First-principles data

Within DFT-r2SCAN, NbIn9 (P4/nmm) is found to have a density ρ of 7.47 g/cm³, a cohesive energy of the solid of 2.76 eV/atom and a total density of states (TDOS) at EF of 0.50 per eV per atom.
Ba2EuNiTa2O9 (P3m1) was studied in r2SCAN+U (remark: the magnetic order is undecided), where its largest atomic magnetic moment equals 6.83 μ_B, its magnetisation μ0M equals 0.00 T and its FM stabilisation energy against the most favourable competing order equals -1 meV per magnetic atom.
CsPt2O6 (Fd-3m) was studied in DFT-r2SCAN, where its density ρ equals 7.84 g/cm³, its energy relative to the most stable decomposition products equals 58 meV atom⁻¹, its cohesive energy of the solid equals 3.92 eV/atom and its total density of states (TDOS) at EF equals 0.30 per eV per atom.
HgCr2S4 (Fd-3m) (element: Cr) was studied in r2SCAN+U (U by linear response), where its energy gap at the r²SCAN+U level with its own on-site U and no intersite V equals 0.99 eV. In the lab, it shows an optical gap of 1.4 eV (spinel, 298 K).
Within DFT-r2SCAN, LaMnZn (P4/nmm) is found to have an atomic volume of 24 Å³ per atom.
PaZrIr6 (P4/mmm) was studied in DFT-r2SCAN, where its net magnetic moment μ equals 0.0 μ_B/atom.
BaSrFe2O6 (R-3m) was studied in DFT-r2SCAN, where its net magnetic moment μ equals 0.3 μ_B/atom.
CsTaSe3 (P63mc) was studied in DFT-HSE06, where its calculated electronic band gap equals 0.5 eV.
Within a study of an altermagnet's splitting in HSE06 (with r2SCAN+U+rVV10's k-mesh correction), FeBr2Cl (C2/c) is found to have an average altermagnetic spin splitting (HSE06) of 0.063 eV.
Within DFT-r2SCAN, Ba2InSbO6 (Fm-3m) is found to have a density ρ of 7.08 g/cm³, an energy relative to the most stable decomposition products of -73 meV atom⁻¹ and a cohesive energy of the solid of 5.02 eV/atom. When Ba2InSbO6 (tetragonal) is measured, the density is 7.33 g/cm³.
Ti3In (Pm-3m) was studied in DFT-PBE, where its formation energy from the elements equals -0.1 eV/atom.
RbSrThF7 (P21/m) was studied in DFT-r2SCAN, where its calculated electronic band gap equals 6.7 eV.